{"formula": "CHCHCHCHCCHCH(ads) → CHCHCCHCH(ads) + C₂H₂(ads) on Rh(100)", "xc": "rev-vdW-DF2", "remark": "not checked against measurements", "reaction energy with each species adsorbed separately [eV]": -0.40}
{"formula": "monoclinic HfO₂(001) with a bridging hydroxyl coverage of 7.6 OH/nm²", "case": "reaction O-H* + MgCp2 → O-Mg(C5H5)* + CpH (first ligand exchange), slab model with a 1.06 nm² lateral cell", "xc": "ωB97M-V//r2SCAN+rVV10", "remark": "not checked against measurements", "energy of adsorption before reaction, with negative values for bound states [eV]": -1.26, "reaction energy after desorption of the gaseous product, relative to the separated reactants [eV]": -1.12, "energy of reaction from isolated reactants to isolated products, at the best site identified [eV]": -1.95, "energy change from separated reactants to products still adsorbed on the surface [eV]": -1.69, "product desorption energy [eV]": 0.57}
{"formula": "initially bare Ge(100), with buckled dimers (p(2×2)), then modified (added O: 1.6 per nm²)", "case": "recoil ejection of Ge from the surface, kick along the outward normal to the Ge atom, which has 3 Ge-Ge and 2 Ge-O bonds to the surface and lies 0.82 Å below the highest atom, 1.28 nm² cell at 0 K, one trajectory after a recoil of 5.984 eV, the departing fragment being the kicked atoms with any ligands that hung on them, less any that have broken away", "xc": "r2SCAN molecular dynamics", "retarding force on the leaving fragment at 14.63 fs [eV/Å]": 2.82, "retarding force on the leaving fragment at 27.8 fs [eV/Å]": 2.44, "retarding force on the leaving fragment at 45.05 fs [eV/Å]": 1.23, "retarding force on the leaving fragment at 62.99 fs [eV/Å]": 1.57, "retarding force on the leaving fragment at 83.99 fs [eV/Å]": 2.01, "retarding force on the leaving fragment at 110.99 fs [eV/Å]": 0.96}
{"formula": "GeO₂-covered Ge(001)", "case": "Ge atom (bonded to 4 Ge at 2.45 to 2.78 Å; 4.4 Å from the defect's centre; 5.2 Å into the Ge from the interface) at interstitial H (charge -1; 7.8 Å into the Ge from the interface) in a stack", "xc": "HSE06 ΔSCF", "remark": "atoms' shifts narrowly missed their lab check; one small model of the interface", "Ge 2p binding energy shift with respect to the same atom without the defect [eV]": -0.80}
{"formula": "Rh1 Si1", "sg": "No. 62", "case": "V_Rh–P complex", "xc": "PBEsol on rescaled r2SCAN geometries", "remark": "not checked against measurements; the lowest interstitial has a host atom off its site, which may take a high barrier to reach; in the undisturbed crystal it would dissolve less, bind to vacancies more strongly and perhaps move faster", "log10 of the vacancy concentration per host atom required to trap 50% of the P at 100 °C": -36.4, "log10 of the vacancy concentration per host atom required to trap 50% of the P at 400 °C": -20.2, "log10 of the vacancy concentration per host atom required to trap 50% of the P at 800 °C": -12.7}
{"formula": "hydroxylated m-ZrO₂(1̄11) slab carrying 2.3 terminal OH, 2.3 bridging OH and 2.3 H₂O per square nanometre", "case": "reaction O-H* + SiMe3(NMe2) → O-SiMe3* + HNMe2 (first ligand exchange), simulation box cross-sectional area: 1.33 nm2", "xc": "RPBE//r2SCAN+rVV10", "remark": "r2SCAN+rVV10 missed its lab check on barriers", "activation energy, taken as the largest minimum-to-saddle rise [eV]": 0.78, "relative energy of the TS (separated reactants = 0) [eV]": 1.27, "ΔE‡_rev, largest minimum-to-saddle increase [eV]": 0.96}
{"formula": "bare zinc-blende ZnS(110)", "case": "Si atom (bonded to 3 C and Cl) of intact adsorbed SiMe3Cl, coverage 0.82 × 10¹⁴ cm⁻²", "xc": "PBEsol ΔSCF on r2SCAN+rVV10 geometries", "remark": "not checked against measurements", "Si 2p3/2 core-electron binding energy shift (ΔCEBE) from the Si site with 3 C and one Cl as bonded neighbours in an isolated SiMe3Cl molecule [eV]": -0.07}
{"formula": "β-Si₃N₄", "case": "Irᵢ, charge +2, spin 1/2, about Ci symmetry, nucleus: Si with 4 N at 1.71 to 1.78 Å, 2.8 Å from the atom with the most spin, mean of 2 alike", "xc": "HSE", "remark": "the isotropic part lacks core polarization", "isotropic hyperfine interaction with the ²⁹Si nucleus [MHz]": -0.52, "²⁹Si anisotropic hyperfine parameter b (with A∥ = a + 2b) [MHz]": -0.65}
{"formula": "one H2 molecule on free-standing graphene with a four-atom hole (one C and its three neighbours)", "xc": "transition-state theory on RPBE-D3(0) on r2SCAN+rVV10 geometries", "remark": "not checked against measurements; rough, by a factor of ten or more; no tunnelling", "base-10 logarithm of the membrane-crossing rate per opening in s⁻¹ from the gas phase at 1 bar and 25 °C": -16.7, "base-10 logarithm of the membrane-crossing rate per opening in s⁻¹ from the gas phase at 1 bar and 400 °C": -3.8}
{"formula": "gaseous Ge(O)Me", "case": "name: methyloxogermanium", "xc": "binary-encounter-Bethe (BEB) theory on G0W0 levels//ωB97X-D3(BJ)", "remark": "not checked against measurements", "electron energy E_max at peak ionization cross section [eV]": 72}
{"formula": "Al1 Sc1", "sg": "No. 221", "case": "Li_Al, element-rich limits at μi = μi(pure element) or where a vacancy formation energy reaches zero, other compounds neglected", "xc": "r²SCAN", "remark": "not checked against measurements", "solution energy of Li under Sc-rich conditions, relative to bulk Li [eV]": -0.47, "solution energy of Li under Al-rich conditions, relative to bulk Li [eV]": 0.52}
{"formula": "initial complex formed between MoClF₃ and HF in the gas phase before protolytic cleavage to MoF₄ and HCl", "case": "triplet spin state", "xc": "ωB97X-D3(BJ)", "S − S(separated reactants) at 298 K and 1 bar [J/(mol K)]": -122.9, "Hirshfeld partial charge summed over the first reactant's atoms [e]": -0.13, "spin density summed over the first reactant's atoms": 1.98}
{"formula": "Br-covered InP(110) at a coverage of 16.3 Br atoms/nm², starting from the clean surface", "case": "periodic surface cell, 1.47 nm² in area", "xc": "r2SCAN+rVV10", "remark": "a lower structure may exist; a rebuilt layer, which a real surface needn't reach; from a provisional projection", "⟨ICOHP⟩ of Br–In bonds, added Br bound to 2 In [eV]": -3.31, "mean ICOBI per Br–In bond, added Br with 2 In neighbors": 0.52}
{"formula": "borophosphosilicate glass (Si₂₈B₆P₄O₇₅, B:P:Si = 3:2:14)", "case": "reaction Si-O + HCl → Si-Cl + H-O of one molecule with one Si-O bond, one bond selected for low ETS, r = 1.61 Å, CN(attacked Si) = 4 O, CN(leaving O) = 2 Si, θ(Si–O–Si) = 140°", "xc": "r2SCAN+rVV10", "remark": "not checked against measurements; the glass is a bond-switching model", "energy of the pre-reaction complex relative to the gas-phase molecule and the bare glass [eV]": -0.02}
{"formula": "TiO₂ in the amorphous state", "case": "one triplet O2 molecule, most stable location in one simulation box, center-to-nearest-atom distance in undisturbed glass: 2.49 Å, shortest O···O contact: 2.69 Å", "xc": "r2SCAN+rVV10", "remark": "not checked against measurements; a learned potential made the glass; the search can miss sites where the gas takes an electron or reacts", "energy of solution from the gas phase (negative if energetically favourable) [eV]": 0.05, "zero-point correction to the dissolution energy [eV]": 0.05}
{"formula": "TS3 for Si–N cleavage in SiF₃-NHSiF₃ (Si3N4 cluster model) by H₃PO₄ in water", "case": "3 further explicit waters, etchant at 1 mol/L, associative path; at this point: H transfer", "xc": "ωB97M-V/SMD//B3LYP-D4", "WBI of the Si–N bond to the leaving group": 0.52, "central Si atomic charge (IAO) [e]": 1.93, "partial charge on the leaving nitrogen from intrinsic atomic orbital analysis [e]": -1.11}
{"formula": "Si–Ge bond cleavage in Si(GeH₃)₃-GeH₃ (a cluster model of SiGe) by aqueous F⁻ in the presence of NH₄⁺", "case": "1 M pre-complexed etchant, +3 explicit H2O, associative route", "xc": "LC-ωPBE-D3(BJ)/SMD//B3LYP-D4", "remark": "this method missed its lab check; the change with temperature is unreliable; ωB97M-V's barriers for Ge and SiGe are far above those from measured etch rates", "log10 of the per-bond transition state theory rate in s⁻¹ at 80 °C with 1 M preformed etchant complex": -9.1}
{"formula": "4H-SiC", "case": "Cl_C-Sc_Si pair, 4H polytype, q = +1, S = 1/2, kk configuration on C and Si sites, near-Cs symmetry", "xc": "r2SCAN on HSE06 geometries", "total spin-up minus spin-down population of the C atoms [electrons]": 0.24, "total spin-up minus spin-down population of the Cl atoms [electrons]": 0.02, "total spin-up minus spin-down population of the Sc atoms [electrons]": 0.00, "total spin-up minus spin-down population of the Si atoms [electrons]": 0.73}
{"formula": "indium gallium oxide (amorphous, 1 In per 2 Ga)", "case": "Ga atom (bonded to 5 O; 3.11 Å from the defect) at interstitial H (charge -1; as H on metal; nearest metals Ga at 1.5 Å, Ga at 1.9 Å, Ga at 2.8 Å, In at 3.0 Å and Ga at 3.1 Å)", "xc": "HSE06 on r2SCAN geometries", "remark": "such values missed their lab check; a learned potential made the glass; usually not the lowest form at this charge", "⁷¹Ga quadrupolar coupling constant C_Q [MHz]": -19.0}
{"formula": "a parallel bilayer of GaSe-type AlS sliding from AbbA BccB to AbbA CaaC stacking", "case": "sites lettered from the bottom, anions in capitals", "xc": "r2SCAN+rVV10", "in-plane lattice constant held at the single-layer value [Å]": 3.557}
{"formula": "α-cristobalite SiO2(101) with 4.9 single silanols per nm²", "case": "band of the twist of SiH2 bonded to Cl and O (one mode per cell) at the reacting site after the step O-SiMe3* + SiH2Cl2 → O-SiH2Cl* + SiMe3Cl (earlier: SiMe3(NMe2) binds at O-H and loses NMe2 as HNMe2), 1.6 nm² cell", "xc": "GGA-PBEsol", "remark": "not checked against measurements; the product may have lower forms", "per-cell infrared absorption intensity for light polarized normal to the surface [km/mol]": 0.7}
{"formula": "gallium zinc oxide (amorphous, 2 Ga per 1 Zn)", "case": "Ga atom (bonded to 4 O at 1.81 to 1.87 Å) (the 3rd highest in coupling of 3 such), pristine structure from quench run 5", "xc": "LAK on r2SCAN geometries", "remark": "such values missed their lab check; a learned potential made the glass", "⁷¹Ga quadrupolar coupling constant C_Q [MHz]": -13.4}
{"formula": "solid Bi(iPr)3", "case": "molecular crystal, space group Pc, 2 formula units per primitive cell", "xc": "rev-vdW-DF2", "remark": "this method missed its lab check on differences between like compounds; probably too high, as the crystal has no thermal expansion or disorder; the crystal's vibrations may need more k-points", "Δ_subS at 298 K and 1 bar [J/(mol K)]": 212}
{"formula": "C1 Zr1", "sg": "No. 225", "case": "neutral v_Zr, element-rich limits at μi = μi(pure element) or where a vacancy formation energy reaches zero, other compounds neglected", "xc": "RPBE on r2SCAN geometries", "remark": "not checked against measurements; a lower resting form isn't counted; the vacancy reconstructs", "Zr-rich formation energy [eV]": 6.53, "C-rich formation energy [eV]": 5.66}
{"formula": "Si", "case": "Ga_Si-Niᵢ pair, N↑ − N↓ equivalent to 1 μB at q = 0 and 0 μB at q = -1", "xc": "DD-r2SCAN", "acceptor ionization energy (0/-1) [eV]": 0.59, "acceptor level (0/-1) below Ec [eV]": 0.56}
{"formula": "Y₂Si₂O₇ in the amorphous state", "case": "reaction Si-O + NH3 → Si-NH2 + H-O of one molecule with one Si-O bond, attack at Si 4-fold coordinated by O, leaving O linked to 1 Si and 2 Y at 92° and 122° to the reacting bond, one 1.65 Å bond chosen for low product energy", "xc": "r2SCAN+rVV10", "remark": "not checked against measurements; a learned potential made the glass; other bonds change too; the search is unsure in glasses with a metal", "energy of the pre-reaction complex relative to the gas-phase molecule and the bare glass [eV]": 1.23}
{"formula": "rutile GeO₂", "sg": "No. 136", "case": "As_Ge-Hᵢ pair, charge +1, spin 1/2, about C1 symmetry, nucleus: O with 2 Ge at 1.87 to 1.92 Å and 1 As at 1.95 Å, 1.95 Å from the atom with the most spin", "xc": "r2SCAN on HSE06 geometries", "remark": "this charge is never the stable one", "oxygen-17 quadrupole coupling constant (QCC) [MHz]": 8.57, "net spin within the atom's Voronoi cell [electrons]": 0.116}
{"formula": "Zn2SnO4 (P4122) with Ga on 6.25% of the Zn sites (1.5×10²¹ cm⁻³)", "case": "periodic array of neutral dopants, site beside 6 O, at the undoped r2SCAN lattice, site symmetry 2, no spin-orbit coupling", "xc": "r²SCAN", "remark": "not checked against measurements; another form is close in energy, and other methods may prefer it", "rms electron–defect scattering matrix element of the dopant multiplied by supercell volume Ω, for q = 0.81 Å⁻¹ at 1.69 eV from the conduction band edge [eV Å³]": 19}
{"formula": "P substituting for Si at the (114)[1-10] symmetric tilt grain boundary in C11b MoSi2", "case": "substituting for Si 3.5 Å from the boundary plane, one solute atom per 0.81 nm²", "xc": "r²SCAN", "remark": "not checked against measurements", "energy of the segregated solute minus that of the solute on a substitutional site in bulk MoSi₂ [eV]": -0.15}
{"formula": "Co on Ru(0001)-supported pseudomorphic bilayer Pd (one adatom)", "xc": "r2SCAN+rVV10", "remark": "the added element's arrangement is assumed", "nearest-neighbour distance to Pd at the preferred adsorption site [Å]": 2.40, "adatom height at the lowest-energy site, relative to the outermost atom of the clean surface [Å]": 1.82, "Bader charge at the preferred adsorption site [e]": 0.53, "absolute Hirshfeld spin moment of the adatom at its most stable site [μ_B]": 2.56, "energy cost of moving from the fcc to the hcp hollow [eV]": -0.022}
{"formula": "heavily carbon-doped GaP (F-43m, 1.5×10²¹ dopant atoms/cm³ on 6.25% of the phosphorus sites)", "case": "regularly spaced neutral dopants, constrained to the pristine r2SCAN cell, no SO coupling", "xc": "r²SCAN", "remark": "not checked against measurements", "hole–dopant scattering potential (rms matrix element × cell volume) for states 0.81 Å⁻¹ apart and 0.29 eV from the band edge [eV Å³]": 10}
{"formula": "hydroxylated (0001) surface of α-Al₂O₃ at a bridging OH coverage of 15.3 nm⁻²", "case": "band of the symmetric C-H stretch of CH3 bonded to C (one mode per cell) at the reacting site after the step O-H* + Si(nPr)Cl3 → O-Si(nPr)Cl2* + HCl, computational cell 1.4 nm² in area", "xc": "r2SCAN+rVV10", "remark": "such values missed their lab check in r2SCAN+rVV10; the product may have lower forms", "harm. freq. [cm⁻¹]": 2985, "Morse estimate of the anharmonic vibrational wave number [cm⁻¹]": 2855, "harmonic vibrational frequency upon H-to-D isotopic substitution [cm⁻¹]": 2145}